DFT results

GaN, layered hexagonal, buckling suppressed by constraint, Lu dopant on 25% of cation sites, σ = 0, single SQS configuration, Ga₃₆Lu₁₂N₄₈
functional: r2SCAN+rVV10
mean Bader charge of Ga: 1.66 e
mean Bader charge of Lu: 1.96 e
mean Bader charge of N: -1.74 e

aqueous transformation of the reactants HCl and Zn(OH)(OIn(OH)₂(H₂O))(H₂O)₂ into the products InCl(OH)₂(H₂O) and Zn(OH)₂(H₂O)₂, 1 M undissociated species in pure water, implicit solvent only
functional: PBE0-D3(BJ)/SMD//B3LYP-D4
remark: checked against only a few measurements
Gibbs energy of reaction at 25 °C: -28.6 kJ/mol

clean TiN(100) surface, MoF6 adsorbed on a full inhibitor layer of butanal (bound by butanal → C4H7O* + ½ H2; 5.6 per nm²), lateral cell area 1.78 nm², under 10 Pa of gas
functional: transition-state theory on rev-vdW-DF2//r2SCAN+rVV10
remark: not checked against measurements; it binds more strongly between the inhibitors; the adsorbed precursor is ionized, so this holds only at about one per cell; with estimated vibrations
log10 of the equilibrium fractional coverage by the intact molecule, ignoring reactions (400 °C): -4.1

gas-phase reaction BBr3 + NH3 → BBr2(NH2) + HBr
functional: r2SCAN-D4//PBE0-D3(BJ)
remark: not checked against measurements; the barrier from the reactants' complex may be much higher
activation enthalpy at 298 K (one step, from separated reactants): -11.9 kJ/mol

the reaction Ir(Me-amd)(CO)* → Ir(CO)* + Me-amd* on Ir(111), Me-amd: N,N'-dimethylacetamidinate
functional: rev-vdW-DF2
remark: this method puts whole depositions too far uphill
reaction energy (each species adsorbed separately): 0.19 eV

the gas-phase reaction Al(CH2CHCH2)(C2H5)2 → Al(C2H5)2 + CH2CHCH2
functional: ωB97M(2)//PBE0-D3(BJ)
remark: not checked against measurements
reaction enthalpy at 298 K: 294.6 kJ/mol

Zr₅Sb₃P in No. 193, r2SCAN lattice parameters and atomic positions
functional: LAK + Boltzmann transport with a constant mean free path
remark: not checked against measurements
transverse orbital magnetoresistance Δρ/ρ (averaged over three axes, with field times mean free path at 100 T nm): 3.8 %
transverse orbital magnetoresistance Δρ/ρ (averaged over three axes, with field times mean free path at 1000 T nm): 91 %
longitudinal orbital magnetoresistance Δρ/ρ (averaged over three axes, with field times mean free path at 100 T nm): 2.3 %
longitudinal orbital magnetoresistance Δρ/ρ (averaged over three axes, with field times mean free path at 1000 T nm): 35 %

m-ZrO₂(-111) hydroxylated with 4.5 bridging OH nm⁻², reaction [C4H12NSi]* + Ru(EtCp)2 → EtCp* + [C4H12NSi]Ru(EtCp)* (Ru(EtCp)2 = bis(ethylcyclopentadienyl)ruthenium) at a full inhibitor layer of bis(dimethylamino)dimethylsilane (bound by SiMe2(NMe2)2 + H* → SiC4H12N* + C2H7N; 2.3 per nm²), lateral cell area 1.33 nm², under 10 Pa of gas
functional: transition-state theory on rev-vdW-DF2//r2SCAN+rVV10
remark: not checked against measurements; from a constrained structure, not a true saddle; the reference layer relaxed to a lower form; with estimated vibrations
Arrhenius activation energy of the reaction from the adsorbed state (250 °C): 5.72 eV
log10 of the rate constant of the reaction from the adsorbed state in s⁻¹ (250 °C): -42.6
log10 of the reaction probability per collision (250 °C): -56.9

zinc-blende boron phosphide in No. 216, Al-on-B substitution, neutral charge state
functional: HSE06 (partly with r2SCAN force constants) + T-matrix and Boltzmann transport
remark: the same calculation in r2SCAN missed its lab check
lattice thermal conductivity at 300 K (1e17 defects/cm³): 533 W/(m K)
lattice thermal conductivity at 300 K (1e18 defects/cm³): 514 W/(m K)
lattice thermal conductivity at 300 K (1e19 defects/cm³): 420 W/(m K)
lattice thermal conductivity at 300 K (1e20 defects/cm³): 242 W/(m K)
lattice thermal conductivity at 300 K (1e21 defects/cm³): 100 W/(m K)

the aqueous equilibrium [Si(C6H4O2)(OH)3]⁻ ⇌ [SiO(C6H4O2)(OH)2]²⁻ + H⁺, ligand, in any protonation state: catecholate
functional: ωB97M-V/C-PCM//B3LYP-D4 with no outer waters and a literature proton hydration energy
remark: the same calculation in ωB97M-V/SMD missed its lab check
pKa at 25 °C: 24.6

gaseous SiMe3(NC4H8), name: trimethyl(pyrrolidino)silane
functional: binary-encounter-Bethe (BEB) theory on Hartree-Fock orbitals with an ωB97M-V threshold
remark: not checked against measurements
electron-impact ionization rate coefficient (Maxwellian electrons, kT = 2 eV): 6e-16 m³/s
electron-impact ionization rate coefficient (Maxwellian electrons, kT = 3 eV): 4.5e-15 m³/s
electron-impact ionization rate coefficient (Maxwellian electrons, kT = 5 eV): 2.9e-14 m³/s
electron-impact ionization rate coefficient (Maxwellian electrons, kT = 10 eV): 1.6e-13 m³/s

α-MoSi2 in I4/mmm, Sb on Si's site
functional: r²SCAN
remark: not checked against measurements
relaxation volume: 9.7 Å³
slope of the formation energy with tensile biaxial strain in the (001) plane: -226 meV/%
slope of the formation energy with tensile strain under uniaxial stress along [100]: -86 meV/%

fluorinated β-Ga₂O₃(010) with 11.6 F/nm², ligand transfer F* + BBr3 → Br* + BFBr2, which hands Br to a top Ga atom (originally bonded to 3 F and 2 O), 1.37 nm² supercell
functional: rev-vdW-DF2//r2SCAN+rVV10
remark: not checked against measurements; the ligand ends on another atom; the surface is metastable, as it has a lower form
reaction energy (from the separated reactants to the separated products): -1.12 eV

surface reaction NH₂N_ads → NH₂_ads + N_ads on single-crystal Ru(10-15)
functional: optB88-vdW//rev-vdW-DF2
remark: not checked against measurements
reaction energy (each species adsorbed separately): -2.07 eV

indium arsenide, Te-on-As substitution, 1E20 defects/cc, defect charge +1, free-carrier scattering off
functional: PBEsol (partly with r2SCAN force constants) + T-matrix and Boltzmann transport
remark: the same calculation in r2SCAN missed its lab check on dopants that give free carriers; the host's gap nearly or wholly closes in this functional
lattice thermal conductivity at 300 K (with only the defect's mass change): 18.5 W/(m K)

reaction Ti(SiH₃)Cl₃(g) + e⁻ → Ti(SiH₃)Cl₂⁻(g) + Cl(g)
functional: r2SCAN-D4//ωB97X-D3(BJ)
remark: not checked against measurements
thermochemical threshold energy at 0 K: 2.41 eV